Simulation summary

H in W with 11 ppm vacancies at 480 °C
functional: PBE with harmonic solubility and trapping
log10 of the apparent Sieverts' constant in mol/(m³ Pa^½): -2.84